Task: estimate the HSE06 result for BSi2Sb in I-42d, No. 122 (remark: doubtful).
Answer: calculated direct band gap 0.265 eV

Task: estimate the LDA result for NiAs-type NbS in P63/mmc.
Answer: average DOS within approximately ±0.2 eV of the Fermi level 0.641 states/eV per atom and average band velocity magnitude at E_F 5.497 10⁵ m/s

Task: estimate the PBEsol result for Ga5InAs6 in P31m, No. 157 (+3% strain along the [11-20] axis, no transverse cell relaxation).
Answer: total energy per atom referenced to zero strain 7.677 meV per atom and applied uniaxial stress (σ > 0 for tension) 3.365 GPa

Q: What does r2SCAN give for PdPtGeSi in Pmn21, No. 31 (constrained to the PtNiGeSi lattice)?
A: The room-temperature resistivity is 14.6 micro-ohm cm.

Task: estimate the PET-OMat-S (machine-learned potential) result for Zn2Ru4TiGe in P4/mmm, No. 123.
Answer: frequency of the lowest Γ-point optical mode (negative values denote imaginary frequencies) 75.92 cm^-1

Q: What does r2SCAN give for ZnIrHfMg in F-43m, No. 216 (remark: without LO-TO splitting)?
A: The highest Γ-point phonon frequency is 283 cm^-1.

Task: estimate the PBEsol result for In6Ir in P4/mmm, No. 123 (at p = 4 GPa) (remark: without LO-TO splitting).
Answer: highest Γ-point phonon frequency 177 cm^-1

Task: estimate the PBEsol result for ZnIn3PSe4 in P1.
Answer: highest zone-center phonon frequency of the computed cell 329.2 cm^-1

Task: estimate the HSE12 result for NbPt2 in Fd-3m.
Answer: frequency of the lowest Γ-point optical mode (negative values denote imaginary frequencies) -68.90 cm^-1

Q: What does SevenNet-l3i5 (machine-learned potential) give for PbSrC4N4S4 in C2, No. 5?
A: The volume is 19.9 Å3/atom.

Task: estimate the MS0 result for GaZn2AgSe4 in I-42m, No. 121 (-1.2% axial strain in the [110] direction).
Answer: calculated direct band gap 1.113 eV

Q: What does PBEsol give for PtZn3 in P-6m2?
A: The product of resistivity and electron mean free path, averaged over directions is 9.515 10⁻¹⁶ Ω m², the bulk resistivity × MFP, basal plane is 9.670 10⁻¹⁶ Ω m², the ρλ figure of merit for c-axis transport is 9.219 10⁻¹⁶ Ω m², the Poisson's ratio from the Hill-averaged bulk and shear moduli is 0.343, the longitudinal wave speed c_L in a polycrystal is 4.067 km s⁻¹ and the polycrystalline transverse sound velocity is 1.988 km s⁻¹.

Q: What does PET-OMAD-S (machine-learned potential) give for PdTi2Mg2 in I4/mmm, No. 139?
A: The G_H is 28.22 GPa, the modulus of elasticity (Hill average) is 74.91 GPa, the elastic tensor component C11 is 103.7 GPa, the elastic tensor component C12 is 44.80 GPa, the elastic tensor component C13 is 65.95 GPa and the elastic tensor component C33 is 90.76 GPa.

Q: What does PBEsol give for GeCu2O4 in C2/c, No. 15 (-1.2% axial strain in the [100] direction) (remark: without LO-TO splitting)?
A: The highest Γ-point phonon frequency is 735 cm^-1.

Q: What does r2SCAN+rVV10 give for TiZrSeTe3 in P3m1?
A: The volume is 28.4 Å3/atom.

Task: estimate the PET-OMat-S (machine-learned potential) result for SnCaSe2 in R-3m, No. 166.
Answer: formation energy from the elements -1.19 eV/atom